Computed values

amorphous InGaZnO4, O atom (neighbours Ga at 1.83 Å (which has 4 O), In at 2.11 Å (6 O), In at 2.18 Å (5 O)), defect-free, quenched sample 8, 1 eV broadening, energy scale calibrated to ZnO's measured peak; LAK with a full core hole on r2SCAN geometries (remark: not checked against measurements; a learned potential made the glass); σ_peak (O K-edge absorption, 1st of 2 peaks): 0.87 Mb; absolute height of the 2nd of 2 peaks in the oxygen K-edge absorption spectrum: 0.89 Mb